DFT results

Task: estimate the r2SCAN result for Ga2Zn2AgCu2 (space group C2/m).
Answer: Vzz at the Zn nucleus -1.60 ×10²¹ V/m², quadrupole asymmetry parameter for zinc 0.19, Zn NQCC (absolute value) 4.73 MHz, highest Zn NQR frequency 1.41 MHz, Vzz at the Ga nucleus -4.36 ×10²¹ V/m² and quadrupole asymmetry parameter for gallium 0.25